DFT results

1. Ta<sub>2</sub>WTi<sub>2</sub>C<sub>5</sub> (space group P3m1, no. 156), on the lattice of Ta2WMo2C5: DFT-r2SCAN average nearest-neighbor distance ⟨d<sub>NN</sub>⟩ 2.199 angstrom, average nearest-neighbor distance at the 6-coordinate Ti site 2.213 angstrom
2. RbKPdBr<sub>4</sub> (space group Pmmm, no. 47), +3.38% shear strain between [001] and [100]: rSCAN calculated E<sub>gap</sub> 1.45 eV